Computed values

At the DFT-r2SCAN level, the F-H complex (off-center substitutional F at the Mo site, interstitial H) in Mo (molybdenum) (Im-3m) (supercell: 108 sites, separation: 2.37 Å, shared host neighbors: none, Mo neighbors: 5 for F, 3 for H) shows a minimum H-Mo distance of 1.88 Å.